DFT results

| Crystal | Symmetry | Functional | Remark | Bulk modulus [GPa] |
|---|---|---|---|---|
| tetragonal YAgS2 | P-42_1m | PET-MAD-S 1.6 (machine-learned potential) | - | 70 |
| PbSi4GeC4 | Cm | PET-OMat-S (machine-learned potential) | - | 140 |
| hexagonal InScO3 | P6_3/mmc | DFT (LDA) | - | 180 |
| hexagonal ZrNi2Hg3 | P6/mmm | DFT (PBEsol) | - | 130 |
| cubic SrCaSi | F-43m | DFT (LDA) | - | 37 |
| orthorhombic Sc4Se3SCl4 | Fmm2 | PET-OMat-S+D3(BJ) (machine-learned potential) | - | 31 |
| orthorhombic TaNbRu2 | Imma | DFT (PBEsol) | - | 263 |
| hexagonal SrRu3Ga2 | P6/mmm | PET-OMat-S (machine-learned potential) | - | 127 |
| monoclinic Co2NiGe3 | C2/m | DFT (r2SCAN) | doubtful: it relaxed to a cell whose proportions differ from the given one's by over 8% | 111 |
| tetragonal TiVW6 | P4/mmm | DFT (PBEsol) | - | 280 |
| tetragonal LiYTe2 | I4_1/amd | DFT (PBEsol) | - | 41 |
| orthorhombic CdHg2ZnTe4 | Amm2 | BEEF-vdW | - | 32 |